DFT results

Mg₃Pt₂Be₃ in R3̄m, #166 (element: Pt) was studied in PBEsol, harmonic, where its 1D u_rms (Pt, 298 K, PBEsol) equals 0.104 Å. Rh2Pt in Pnma (element: Pt) was studied in PBEsol, harmonic, where its 1D u_rms (Pt, 298 K, PBEsol) equals 0.054 Å.